Calculated properties

When NpGaK₂Cl₆ (#146) is calculated with r2SCAN+U, the occupation n_3p per K atom is 6.0, the occupied K 3p band centre relative to the VBM is -13.39 eV, the occupation n_4s per Ga atom is 1.9, the occupied Ga 4s band centre relative to the VBM is -3.47 eV, the occupation n_4p per Ga atom is 0.8 and the occupation n_6d per Np atom is 1.7.
We ran DFT-r2SCAN on Pu2C3-type cerium sesquicarbide and found that its occupation n_5d per Ce atom is 2.1, its centroid of the occupied Ce 5d PDOS (EF = 0) is -3.04 eV, its occupation n_4f per Ce atom is 1.0, its centroid of the occupied Ce 4f PDOS (EF = 0) is -0.63 eV, its occupation n_2p per C atom is 2.9 and its centroid of the occupied C 2p PDOS (EF = 0) is -3.95 eV.